With harmonic phonons (r2SCAN, with PBEsol's Born charges), we obtain for Gd2MgPtO6 (P21/c) (element: O) a one-dimensional root-mean-square displacement of oxygen at 0 K from r2SCAN of 0.0545 Å and a one-dimensional root-mean-square displacement of oxygen at 298 K from r2SCAN of 0.078 Å.